Simulation summary

crystal	symmetry	system	method	ionization energy [eV]
CsRbCl2	P-3m1	(10-10) surface, 16.0 Å film	HSE06@PBE	7.29
Hg<sub>4</sub>ZnSe<sub>5</sub>(11-20)	R3m	t<sub>film</sub> = 6.4 Å	DFT-PBE	5.32